When the silver scandium indium oxide Ag2ScInO4 (space group P-3m1) is calculated with r2SCAN meta-GGA, the bulk elastic modulus is 132 GPa.
We ran r2SCAN meta-GGA on Y3Mg3Ir2Pt (space group P-62m) and found that its bulk elastic modulus is 96 GPa.
When the rhodium iron silicide Rh2FeSi (space group I4/mmm) is calculated with r2SCAN meta-GGA, the bulk elastic modulus is 239 GPa.
When KOsOBr4 (space group C2/m) is calculated with r2SCAN+rVV10, the bulk elastic modulus is 30 GPa.
When ordered Ba0.75Sr0.25Ag (space group Pmm2) is calculated with r2SCAN meta-GGA, the bulk elastic modulus is 24 GPa.
When intermetallic Ca5MgNi4 (space group C2/m) is calculated with r2SCAN meta-GGA, the bulk elastic modulus is 32 GPa.
When intermetallic La2Mg4RhCu (space group Amm2) is calculated with r2SCAN meta-GGA, the bulk elastic modulus is 51 GPa.
We ran r2SCAN meta-GGA on intermetallic Sc3FeAg (space group P21/m) and found that its bulk elastic modulus is 72 GPa.